Within DFT-r2SCAN, In2NiAgAu2 (#5) is found to have a formation energy of -0.04 eV per atom. BaRh2Ge2 (I4/mmm) was studied in DFT-PBEsol, where its formation energy equals -0.77 eV per atom. Within DFT-HSE06, BaHfS3 (C2/m) is found to have a formation energy of -2.01 eV per atom. Within DFT-PBEsol, Al5Zr4B3 (#187) is found to have a formation energy of -0.39 eV per atom. Mo2YLaN6 (#6) was studied in PET-OMAD-S (machine-learned potential), where its formation energy equals -0.92 eV per atom. AlInScZr (#139) was studied in DFT (LDA) (remark: doubtful: it includes the strain energy of another functional's geometry), where its formation energy equals -0.45 eV per atom. Within SevenNet-l3i5 (machine-learned potential), NbAl3O7 (#63) is found to have a formation energy of -2.58 eV per atom. Within DFT-PBEsol, Zn4MgS4Te (#1) is found to have a formation energy of -0.82 eV per atom. Within DFT-HSE06, W2ZrB2 (#139) (remark: doubtful: it includes the strain energy of another functional's geometry) is found to have a formation energy of -0.36 eV per atom. Within DFT-PBEsol, PdKNaC2 (#156) is found to have a formation energy of 0.10 eV per atom. NbZrS3Te (#156) was studied in vdW-DF2, where its formation energy equals -1.17 eV per atom. Within DFT-HSE06, Ga4AsBi3 (#215) is found to have a formation energy of -0.11 eV per atom. Within MS0, ScHg2AgSe3S (#8) (remark: doubtful: it includes the strain energy of another functional's geometry) is found to have a formation energy of -0.63 eV per atom. AuLiO2 (#63) was studied in revTPSS (remark: doubtful: it includes the strain energy of another functional's geometry), where its formation energy equals -0.71 eV per atom. Ga2AgAsTe2 (#119) was studied in DFT (LDA), where its formation energy equals -0.22 eV per atom. WLuCa2O6 (#12) was studied in DFT-PBEsol, where its formation energy equals -2.90 eV per atom. Within SCAN, Cd4AsPAt2 (I-4) is found to have a formation energy of -0.38 eV per atom. Within DFT-PBEsol, Ta4CN (#12) is found to have a formation energy of -0.82 eV per atom. TlSnBr3 (R3c) was studied in DFT-HSE06, where its formation energy equals -0.92 eV per atom. NiMgO2 (#47) was studied in DFT-r2SCAN, where its formation energy equals -2.09 eV per atom. In2Al4P3As3 (P3m1) was studied in DFT-r2SCAN, where its formation energy equals -0.56 eV per atom. AgBS2 (#15) was studied in RPA@r2SCAN, where its formation energy equals -0.40 eV per atom. Within MACE-MPA-0 (machine-learned potential), HfTi3Zn2 (P-3m1) is found to have a formation energy of -0.12 eV per atom. Within DFT (LDA), TiAg2K2S4 (#21) is found to have a formation energy of -1.11 eV per atom.